First-principles data

1. half-Heusler ZrCoBi: DFT-LDA mean electron effective mass 1.63 m_e
2. AlBN2 (space group P3m1), uniaxial [11-20] strain of -2%: PBEsol+D3(BJ) mean electron effective mass 0.49 m_e
3. GeSi11 (space group Cm), +2.4% biaxial strain parallel to (001): optB88-vdW mean electron effective mass 0.29 m_e
4. In2GaAlN4 (space group P3m1), +0.5% biaxial strain in the (0001) plane: MS2 mean electron effective mass 0.09 m_e
5. Ge2SeTe (space group Cm), -2% biaxial strain parallel to (010): r2SCAN meta-GGA mean electron effective mass 0.24 m_e
6. In5AlN6 (space group P31m): r2SCAN meta-GGA mean electron effective mass 0.08 m_e
7. BeZnSeTe (space group P3m1): GLLB-SC mean electron effective mass 0.56 m_e
8. AlTaO4 (space group Cmmm): DFT (PBE) mean electron effective mass 0.84 m_e
9. GeTi3O8 (space group Pmmm): DFT (PBEsol) mean electron effective mass 0.61 m_e
10. paratellurite (TeO2), uniaxial [110] strain of -3.6%: WC mean electron effective mass 0.76 m_e
11. Cs2Pb2ClBr5 (space group Fmm2), -2.4% biaxial strain in the (010) plane: DFT (PBEsol) mean electron effective mass 0.23 m_e
12. ZnSnO3 (space group Pca21): vdW-DF2 mean electron effective mass 0.15 m_e
13. Mg2CdSnO4 (space group Pm), at 2 GPa: DFT-LDA mean electron effective mass 0.65 m_e
14. YScAl2O6 (space group P-3m1), keeping the YLuAl2O6 lattice: DFT (PBE) mean electron effective mass 0.40 m_e
15. BaSr2Hf3O9 (space group P4/mmm): mBJ mean electron effective mass 0.56 m_e
16. InGa3Al3As7 (space group Cm): rSCAN mean electron effective mass 0.08 m_e
17. ZnSiO3 (space group Cm): PBE+D3 mean electron effective mass 0.32 m_e
18. SrAgSH (space group P4/nmm): LAK mean electron effective mass 0.34 m_e
19. CaAl2HfO6 (space group P4/mmm): LDA (VWN) mean electron effective mass 0.55 m_e
20. CsLaO2 (space group P63/mmc): DFT (PBE) mean electron effective mass 0.53 m_e
21. TiO2 (space group P3221): GFN1-xTB (tight binding) mean electron effective mass 2.01 m_e; vs measured: TiO2 (anatase, I41/amd): electron mass 1 m_e (smallest effective mass, slightly oxygen-deficient)
22. HfZrGe2O8 (space group I-4), +1.6% biaxial strain in the (001) plane: DFT (PBEsol) mean electron effective mass 0.78 m_e
23. Ca4ZnO5 (space group I4/mmm): DFT-LDA mean electron effective mass 0.50 m_e
24. Sc2InAlO6 (space group P-6m2): r2SCAN meta-GGA mean electron effective mass 0.60 m_e